First-principles data

Task: estimate the r²SCAN result for La2 P1 Sr1 (11$\bar{2}$0) (R3m) (8.1 Å thick).
Answer: vacuum work function 2.6 eV